First-principles data

When NiGeTeO6 [P42nm] is calculated with r2SCAN+U+rVV10, the largest local moment is 1.70 μ_B, the magnetisation μ0M is 0.00 T and the E(lowest non-FM order) − E(FM) is -7 meV per magnetic atom. When MnW23N48 [C222] is calculated with r²SCAN (remark: the magnetic order is undecided), the largest local moment is 0.73 μ_B, the magnetisation μ0M is 0.01 T and the E(lowest non-FM order) − E(FM) is 3 meV per magnetic atom. We ran r2SCAN+U on Bi2NiMnO6 [C2/c] and found that its largest local moment is 2.73 μ_B, its magnetisation μ0M is 0.50 T and its E(lowest non-FM order) − E(FM) is 13 meV per magnetic atom. As measured, Bi2NiMnO6 (C2) has a saturation moment per atom of 0.4 μB (bulk). We ran GGA-PBEsol on Mn9FeCo8Al18 [C2/m] (remark: the magnetic order is undecided) and found that its largest local moment is 2.00 μ_B, its magnetisation μ0M is 0.46 T, its magnitude of the spin polarisation of the Fermi-level density of states is 22 % and its E(lowest non-FM order) − E(FM) is 2 meV per magnetic atom. When Co6Ge2B [Amm2] is calculated with r²SCAN, the largest local moment is 1.49 μ_B, the magnetisation μ0M is 0.00 T, the magnitude of the spin polarisation of the Fermi-level density of states is 0.00 % and the E(lowest non-FM order) − E(FM) is -11 meV per magnetic atom. We ran r2SCAN+U on Mn16SnSi15O48 [P1] and found that its largest local moment is 4.24 μ_B, its magnetisation μ0M is 0.00 T and its E(lowest non-FM order) − E(FM) is -15 meV per magnetic atom. When Sr3MgIrO6 [R-3c] is calculated with r²SCAN (remark: the magnetic order is undecided), the largest local moment is 0.47 μ_B, the magnetisation μ0M is 0.08 T and the E(lowest non-FM order) − E(FM) is 2 meV per magnetic atom. We ran r²SCAN on Ca6Ag2Hg [Immm] and found that its largest local moment is 0.15 μ_B, its magnetisation μ0M is 0.02 T and its magnitude of the spin polarisation of the Fermi-level density of states is 9 %. When Li3CrV2O6 [C2/m] is calculated with r2SCAN+U, the largest local moment is 2.41 μ_B, the magnetisation μ0M is 0.00 T and the E(lowest non-FM order) − E(FM) is -56 meV per magnetic atom. When Bi15Sc16NbO48 [P1] is calculated with r²SCAN (remark: the magnetic order is undecided), the largest local moment is 0.91 μ_B, the magnetisation μ0M is 0.02 T and the E(lowest non-FM order) − E(FM) is 0.0 meV per magnetic atom. When GdScO3 [Pnma] is calculated with r2SCAN+rVV10, the largest local moment is 6.85 μ_B, the magnetisation μ0M is 0.00 T and the E(lowest non-FM order) − E(FM) is -2 meV per magnetic atom. We ran r²SCAN on Gd3SnO [Pm-3m] and found that its largest local moment is 7.12 μ_B, its magnetisation μ0M is 0.00 T, its magnitude of the spin polarisation of the Fermi-level density of states is 0.00 % and its E(lowest non-FM order) − E(FM) is -19 meV per magnetic atom. We ran r²SCAN on Fe2Rh [Cmcm] and found that its largest local moment is 3.25 μ_B, its magnetisation μ0M is 2.12 T, its magnitude of the spin polarisation of the Fermi-level density of states is 40 % and its E(lowest non-FM order) − E(FM) is 125 meV per magnetic atom. We ran r2SCAN+rVV10 on Ba2Ca3Mg2 [I4/mmm] (remark: the magnetic order is undecided) and found that its largest local moment is 0.05 μ_B, its magnetisation μ0M is 0.02 T and its magnitude of the spin polarisation of the Fermi-level density of states is 10 %. We ran r²SCAN on Y2CoNi5 [R3m] (remark: the magnetic order is undecided) and found that its largest local moment is 1.75 μ_B, its magnetisation μ0M is 0.24 T, its magnitude of the spin polarisation of the Fermi-level density of states is 46 % and its E(lowest non-FM order) − E(FM) is 3 meV per magnetic atom. We ran GGA-PBEsol on Ag8Al7HfTe16 [I-4] (remark: the magnetic order is undecided) and found that its largest local moment is 0.39 μ_B, its magnetisation μ0M is 0.01 T, its magnitude of the spin polarisation of the Fermi-level density of states is 94 % and its E(lowest non-FM order) − E(FM) is 0.0 meV per magnetic atom.